{"compound": "OsSb2(110) slab", "space_group": "Pnnm", "method": "DFT-r2SCAN", "surface energy γ [J m-2]": 1.4}
{"compound": "Ag4Li2Te3", "space_group": "P3m1", "method": "Meep, on r²SCAN+D4 with the gap of HSE06", "extinction ratio of the wire grid at 248 nm [dB]": 41.9, "pass-axis transmittance of the wire grid at 248 nm [%]": 40}
{"compound": "perovskite VMnO3", "method": "HSE06, on the structure from r²SCAN+U, of the electrons alone, at long wavelengths", "index of refraction": 2.587, "Δn": 0.241}
{"compound": "AlGaZn6Sb4Te5", "space_group": "P21", "method": "r²SCAN+rVV10", "incompressibility [GPa]": 50}
{"compound": "Pt13Co16", "space_group": "I-43m", "method": "DFT-r2SCAN", "volume per atom [Å^3/atom]": 13}
{"compound": "K3LiSi4", "space_group": "Pnma", "method": "DFT-r2SCAN", "incompressibility [GPa]": 20}
{"compound": "HfTe4", "space_group": "P4/mcc", "method": "the Boltzmann equation for a metal (on r²SCAN's electron-phonon coupling, with PBEsol's spin-orbit correction)", "conduction-electron mean free path at 300 K calculated with r2SCAN plus any correction for spin-orbit interaction [nm]": 11.3, "resistivity due to phonon scattering at 300 K, calculated with the r2SCAN functional and any correction for spin-orbit interaction [μΩ-cm]": 86.46, "τ_Drude (300 K, r2SCAN, SOC-corrected where applicable) [fs]": 21.9, "r2SCAN electrical resistivity anisotropy ratio (max/min, including any SOC correction)": 2.23, "minimum over directions of the phonon-limited resistivity ρ at 300 K (r2SCAN, with SOC correction if any) [μΩ-cm]": 70.58}
{"compound": "ScBiGeTe4", "space_group": "Pnma", "method": "DFT-r2SCAN", "D_calc [g/cc]": 5.89, "formation energy with respect to competing phases [meV per atom]": 66, "cohesive energy per atom [eV atom⁻¹]": 3.32}